| compound | method | remark | hopping rate per path along the step edge, at its foot, at 25 °C [s⁻¹] | hopping rate per path along the step edge, at its foot, at 100 °C [s⁻¹] | hopping rate per path along the step edge, at its foot, at 250 °C [s⁻¹] | hopping rate per path along the step edge, at its foot, at 400 °C [s⁻¹] |
|---|---|---|---|---|---|---|
| a single Ir adatom at a B step (with a triangular microfacet), with W in every second site of its edge, of Ir(111) | transition-state theory on r²SCAN+rVV10 | this method missed its lab check on barriers; the added element's arrangement is assumed | 1.3e-09 | 2.4e-05 | 1.7 | 830 |
| isolated W adatom at the B-type step (triangular microfacet) on Rh(111) | transition-state theory on r²SCAN+rVV10 with PBEsol's prefactor | this method missed its lab check on barriers; the adatom is metastable, as it's lower once it enters or rearranges the surface; the slab's magnetism may be an artefact | 1000 | 72000 | 9.4e+06 | 1.4e+08 |
| a single Co adatom at an A step (with a square microfacet) of Cu(111) | transition-state theory on r²SCAN+rVV10 | this method missed its lab check on barriers | 9.1e+06 | 1.2e+08 | 2.5e+09 | 1.3e+10 |
| Mo adatom at a close-packed step on Mo(110) with Sn at alternate step-edge sites | transition-state theory on RPBE with r²SCAN+rVV10's prefactor | the same calculation in r2SCAN+rVV10 missed its lab check on barriers; the adatom is metastable, as it's lower once it enters or rearranges the surface; the added element's arrangement is assumed | 0.26 | 100 | 89000 | 3.9e+06 |
| single Ru adatom at a square-microfaceted A step of Ru(0001) whose edge has Zn in every third site | transition-state theory on RPBE with PBEsol's prefactor | the same calculation in r2SCAN+rVV10 missed its lab check on barriers; the adatom is metastable, as it's lower once it enters or rearranges the surface; the added element's arrangement is assumed | 1.1e-12 | 1.2e-07 | 0.060 | 88 |
| Au monomer at an A step (square microfacet) on Al(111) | transition-state theory on RPBE with r²SCAN+rVV10's prefactor | the same calculation in r2SCAN+rVV10 missed its lab check on barriers | 520000 | 1.1e+07 | 3.9e+08 | 2.7e+09 |
| Al monomer at an A step (square microfacet) on Pt(111) | transition-state theory on PBEsol | the same calculation in r2SCAN+rVV10 missed its lab check on barriers | 0.21 | 110 | 140000 | 7.4e+06 |